| Crystal | Symmetry | Case | Functional | Result |
|---|---|---|---|---|
| PbCd₅Se₆ | C2/m, No. 12 | - | PET-OMAD-S (machine-learned potential) | incompressibility 62 GPa |
| InNb₅ | P4/mmm, No. 123 | biaxially strained by +3.6% in the (001) plane | TM | average DOS within approximately ±0.2 eV of the Fermi level 0.770 states/eV per atom; strain energy per atom 35.89 meV atom⁻¹; average of the two in-plane principal stresses (tension taken as positive) 8.852 GPa |